Simulation summary

* orthorhombic Ag2CuSn (space group Pmn2_1), (100) face, thickness t = 6.9 Å: DFT (LDA) calculated band gap 0.00 eV
* B20 AlPt (space group P213): PET-OMAD-S (machine-learned potential) formation energy per atom -1.04 eV per atom; vs observed: formation enthalpy -47.95 kcal/mol (298 K)
* Ga2TeSe (space group P-3m1), sheet, 2 layers: HSE06@PBE E_vac − E_VBM 5.33 eV
* beta-Sn (space group I4_1/amd), (001) face, thickness t = 12.9 Å: DFT-PBE N(E) within ~0.2 eV of EF 0.555 states/eV per atom
* L12 MgAg3, (111) face, thickness t = 9.4 Å: revPBE E_vac − EF 4.15 eV
* triclinic Bi2Sb4Te9 (space group P1), substitutional phosphorus impurity at the tellurium site (PTe) (site 3 of 9), 1-in-18 replacement: r²SCAN+D3(BJ) cell parameter a 4.284 angstrom, cell parameter along the b axis 10.63 angstrom, unit-cell parameter c 11.34 angstrom, average distance from the impurity site to the 6 nearest atoms 2.985 angstrom, relative variation of the volume per atom -2.230 %
* orthorhombic AgBiO2 (space group Pmc2_1), (110) face, thickness t = 7.0 Å: DFT-PBE surface energy per unit area 0.08 J/m^2
* rhombohedral Ti8C5 (space group R-3m): DFT (r2SCAN) N(E) within ~0.4 eV of EF 0.466 states/eV per atom
* orthorhombic BaPbTi2O6 (space group Imm2): DFT-PBE average distance d_avg from Pb to the 12 nearest atoms 2.887 angstrom
* tetragonal AlGa (space group P4/mmm): DFT-PBEsol N(E) within ~0.4 eV of EF 0.379 states/eV per atom
* D03 Fe3Al: DFT-PBEsol N(E) within ~0.2 eV of EF 0.887 states/eV per atom, average Fermi velocity 2.404 10⁵ m/s, spin polarisation near the Fermi level -35.94 %, maximum atom-resolved spin moment 2.307 Bohr magnetons; vs observed: ordered moment 2.14 μB (D03, for Fe, the other Fe site, not Fe1)
* rhombohedral Sn2BiNbO6 (space group R3), 2D slab, 1 layer thick: rev-vdW-DF2 electron effective mass 5.12 m₀
* orthorhombic MgCdSn2O6 (space group Pmc2_1): SevenNet-0 (machine-learned potential) highest Gamma-point phonon wavenumber of the calculated cell 652.8 cm⁻¹
* tetragonal HfZr3CN3 (space group I4mm): PET-OMAD-S (machine-learned potential) polycrystalline shear modulus in the Voigt-Reuss-Hill approximation 147.2 GPa, E_VRH 365.7 GPa, C11 521.3 GPa, C12 93.36 GPa, C13 97.98 GPa, C33 503.7 GPa
* AuGaTe2 (space group P3m1), Zn substituting for Ga, 11.1% Zn: DFT-PBE N(E) within ~0.4 eV of EF 0.299 states/eV per atom
* tetragonal SrCo2P2 (space group I4/mmm), (101) face, thickness t = 10.6 Å: DFT-PBEsol surface energy per unit area 1.30 J/m^2
* tetragonal Rh2Cu (space group I4/mcm), (101) face, thickness t = 7.3 Å: DFT-PBE total magnetic moment per atom 0.00 μ_B/atom
* hexagonal YSi2 (space group P6/mmm): r²SCAN+rVV10 N(E) within ~0.4 eV of EF 0.507 states/eV per atom
* trigonal MoAlGe (space group P3_212), substitutional antimony impurity at the germanium site (SbGe), 1-in-9 replacement: DFT-PBEsol ΔE_sub 0.63 eV
* rock-salt TiC (space group Fm-3m), (001) surface, 10.7 Å film: PET-MAD-S 1.6 (machine-learned potential) surface energy per unit area 1.99 J/m^2; vs observed: TiC (Fm-3m): mean surface energy 1.19 J/m² (polycrystal)
* zinc-blende GaAs (space group F-43m), (110) surface, 4.0 Å film: DFT (LDA) E_vac − E_VBM 5.43 eV; vs observed: ionisation energy 5.47 eV ((110) face, 300 K, photoelectric threshold)
* monoclinic ZrTiGe2Si2 (space group C2), (100) face, thickness t = 8.8 Å: DFT-PBE surface energy per unit area 1.41 J/m^2
* SnGeSe2 (space group P21/m), sheet, 2 layers: DFT (LDA) electron affinity 4.29 eV
* orthorhombic LiBiCl2Br2 (space group Cmmm), 2D slab, number of layers: 2: PBE0@PBE calculated direct gap Eg,dir 4.675 eV